{"formula": "Ti2MnPd2CoAl2", "sg": "No. 115", "xc": "HISS", "calculated electronic band gap [eV]": 0.00}